Calculated properties

When the recoil ejection of Cu from the surface of bare Cu(100) surface (PKA: outermost Cu, 8 Cu-Cu bonds to the surface, recoil energy 8.799 eV at polar angle 50° from the outward normal, random unblocked azimuth, 1.01 nm² cell, 0 K, single MD trajectory) is calculated with r²SCAN molecular dynamics (remark: may be off, as the trajectory didn't conserve energy well), the m(Cu) within the atomic spheres at t = 15.43 fs is 0.00 Bohr magnetons, the m(Cu) within the atomic spheres at t = 32.56 fs is 0.00 Bohr magnetons, the m(Cu) within the atomic spheres at t = 46.33 fs is 0.00 Bohr magnetons, the m(Cu) within the atomic spheres at t = 62.44 fs is 0.00 Bohr magnetons, the m(Cu) within the atomic spheres at t = 81.45 fs is 0.00 Bohr magnetons and the m(Cu) within the atomic spheres at t = 101.61 fs is 0.00 Bohr magnetons.